First-principles data

We ran r2SCAN on Ag incorporated on the Cu sublattice (AgCu) in hexagonal Bi₃CuLa₅ [P6₃/mcm, #193] (substituted fraction x = 1/4) and found that its substitution energy is -0.33 eV.

We ran r2SCAN on orthorhombic CCr₂Lu₂Si₂ [Fmmm, #69] and found that its density of states within about 0.4 eV of the Fermi level is 0.659 states/eV per atom.

When a (0 0 1)-oriented tetragonal SSiY₂ surface [I4₁/amd, #141] (11.3 Å thick film) is calculated with MS-PBEl, the density of states within about 0.2 eV of the Fermi level is 0.118 states/eV per atom.

We ran vdW-DF2 on the (11-20) surface of Co2PdNi [P-6m2] (5.1 Å film) and found that its work function is 4.55 eV.

We ran SevenNet-0 (machine-learned potential) on monoclinic AlGa₃In₆P₁₀ [C2, #5] and found that its energy of formation is -0.30 eV per atom.

When As incorporated on the N sublattice (AsN) in cubic AgBC₄N₄ [P4̄3m, #215] (substituted fraction x = 1/16) is calculated with r2SCAN, the substitution energy is 2.20 eV.

We ran HSE06 on tetragonal CdGeK₂S₄ [I4̄2m, #121] and found that its volume is 25.2 Å³ per atom.

When MgInSiN3 [Cc] is calculated with PBEsol, the mean distance from Mg to its 4 nearest neighbours is 2.095 Å.

When Cs incorporated on the Rb sublattice (CsRb) in tetragonal LiRbTe [P4/nmm, #129] (substituted fraction x = 1/16) is calculated with AM05 (remark: doubtful: it includes the strain energy of another functional's geometry), the substitution energy is 0.01 eV.

When a (1 1 0)-oriented cubic AgPdZn₂ surface [Fm3̄m, #225] (4.3 Å thick film) is calculated with HSE06, the work function is 4.10 eV.

We ran vdW-DF3-opt1 on a (1 1 0)-oriented CsCl-type AlY surface (5.0 Å thick film) (remark: doubtful: it includes the strain energy of another functional's geometry) and found that its surface energy is 1.26 J/m².

We ran HSE06 on the (11-20) surface of Cd3Zn2SSe4 [R3m] (6.2 Å film) and found that its theoretical smallest direct gap is 2.553 eV.